{"compound": "a-In-Zn-O (cation ratio In:Zn = 1:1)", "system": "Zn atom (bonded to 5 O; 3.81 Å from the defect) at an O vacancy holding one H (charge +1; as H on metal; the missing O was bonded to 3 In and 1 Zn; nearest metals Zn at 1.9 Å, In at 2.2 Å, In at 2.6 Å, In at 2.7 Å and Zn at 2.7 Å)", "method": "r²SCAN", "remark": "such values missed their lab check; a learned potential made the glass", "quadrupole coupling C_Q of ⁶⁷Zn [MHz]": 17.8, "field-gradient asymmetry η": 0.28}
{"compound": "surface reaction OH(ads) → H(ads) + O(ads) on Al/Sc-terminated Al3Sc(111)", "method": "harmonic transition-state theory on optB88-vdW//rev-vdW-DF2", "remark": "the same calculation in rev-vdW-DF2 missed its lab check on barriers", "log10 of the forward rate constant in s⁻¹ (200 °C)": 5.0, "log10 of the forward rate constant in s⁻¹ (300 °C)": 6.3, "log10 of the forward rate constant in s⁻¹ (400 °C)": 7.3, "log10 of the backward rate constant in s⁻¹ (300 °C, per site at unit coverages)": -4.8}
{"compound": "a-Si3N4 with 4.3 NH2/nm² and 4.3 NH/nm²", "system": "reaction [CHO2]* + Hf(NMe2)4 → NMe2* + [CHO2]Hf(NMe2)3 (Hf(NMe2)4 = tetrakis(dimethylamido)hafnium) at a full inhibitor layer of HCOOH (bound by HCOOH + NH2* → CHO2* + NH3; 4.3 per nm²), less one molecule per cell,, 1.16 nm² supercell, gas pressure 10 Pa", "method": "transition-state theory on r²SCAN+rVV10", "remark": "not checked against measurements; an unconfirmed saddle; its edge-sharing tetrahedra may be unusually reactive; one patch of a glass that a learned potential made; the slab has a lower form; with estimated vibrations", "log10 of the prefactor of the reaction from the adsorbed state in s⁻¹ (250 °C)": 13.1, "log10 of the rate constant of the reaction from the adsorbed state in s⁻¹ (250 °C)": 3.0}
{"compound": "fluorinated (0001)-oriented alpha-phase Al2O3, fluorine areal density 15.3×10¹⁴ cm⁻²", "system": "reaction Al(acac)2* + F* + Hacac(g) → Al(acac)3* + HF(g) at a top Al atom (originally bonded to 3 O and 3 F), A = 1.37 nm² per surface cell", "method": "rev-vdW-DF2//r²SCAN+rVV10", "remark": "not checked against measurements; a state may be metastable", "reaction energy of the ligand's uptake [eV]": 0.71}
{"compound": "Co(CH3CH(CH2)NC(CH3)NCH(CH3)CH3) surface species on the (0001) facet of Co", "method": "optB88-vdW//rev-vdW-DF2", "remark": "the same calculation in rev-vdW-DF2 missed its lab check", "formation energy (against Co(s), CH4(g), NH3(g) and H2(g)) [eV]": 6.58}
{"compound": "Si atom at the [1-100]-axis symmetric tilt grain boundary on the (11-24) plane of hcp Ru", "system": "lowest-energy interstitial site, one solute atom per 0.65 nm²", "method": "r²SCAN", "remark": "this method missed its lab check", "segregation energy from a substitutional site in bulk Ru (negative if bound) [eV]": -1.17}
{"compound": "reaction SiF* + H* → HF* + Si* on Mo/Si-terminated tetragonal MoSi2(110)", "method": "optB88-vdW//rev-vdW-DF2", "remark": "the same calculation in rev-vdW-DF2 missed its lab check; a lower path, on which other bonds change too, may exist", "activation barrier from the separately adsorbed reactants [eV]": 2.07}
{"compound": "dissociative ionization of gaseous BHFCl into BFCl + H⁺ + 2 e⁻ by electron impact", "method": "PBE0-D3(BJ)//ωB97X-D3(BJ)", "remark": "not checked against measurements", "thermochemical threshold energy at 0 K [eV]": 17.98}
{"compound": "RuTi", "space_group": "Pm-3m, cubic", "system": "antiphase domain boundary on (110), R = 1/2[1-11]", "method": "RPBE on r²SCAN geometries", "remark": "the same calculation in r2SCAN missed its lab check", "fault energy [mJ/m²]": 1207}
{"compound": "zinc-blende GaAs", "space_group": "F-43m", "system": "Er on Ga's site, neutral", "method": "HSE06 (partly with r²SCAN force constants) + T-matrix and Boltzmann transport", "remark": "the same calculation in r2SCAN missed its lab check; from a small supercell, whose images affect the defect strongly", "lattice thermal conductivity at 300 K (1e17 defects/cm³) [W/(m K)]": 45.9, "lattice thermal conductivity at 300 K (1e18 defects/cm³) [W/(m K)]": 44.1, "lattice thermal conductivity at 300 K (1e19 defects/cm³) [W/(m K)]": 36.4, "lattice thermal conductivity at 300 K (1e20 defects/cm³) [W/(m K)]": 21.3, "lattice thermal conductivity at 300 K (1e21 defects/cm³) [W/(m K)]": 8.44}
{"compound": "gas-phase ion-pair formation e⁻ + CH2=C=CH2 → CH2C≡CH⁺ + H⁻ + e⁻", "system": "parent molecule: allene", "method": "PBE0-D3(BJ)//ωB97X-D3(BJ)", "remark": "not checked against measurements", "thermochemical threshold energy at 0 K [eV]": 11.96}
{"compound": "gas-phase dissociation SnCl3(SMe) → SnCl3 + SMe", "method": "PBE0-D3(BJ)//ωB97X-D3(BJ)", "remark": "not checked against measurements", "bond dissociation energy at 0 K [eV]": 2.67}